Computed values

| Crystal | Space group | System | Method | Remark | Result |
|---|---|---|---|---|---|
| N3Ta2V | P-6m2 | neutral point defect B_i, calculated in a cell of 24 atoms | mBEEF | - | density of states within about 0.4 eV of the Fermi level 0.317 states/eV per atom |
| rutile O2Ru | - | point defect Pd_Ru, substituted fraction x = 1/8 | r2SCAN+D3(BJ)-ATM | - | density of states within about 0.4 eV of the Fermi level 0.518 states/eV per atom |
| IrRu4 | R-3m | - | PET-MAD-S 1.6 (machine-learned potential) | - | formation energy 0.07 eV/atom |
| CoSO4 | Pnma | neutral O vacancy (1-fold site), 48-atom cell | r2SCAN+rVV10 | not the ground state | net spin moment of the cell 24 μB; largest spin moment on one atom 2.648 μB |